First-principles data

With ωB97X-D3(BJ), we obtain for gaseous GeHMe2Cl (name: chlorodimethylgermane) a ∠C–Ge–H of 112 degrees and a ∠Cl–Ge–H of 106 degrees.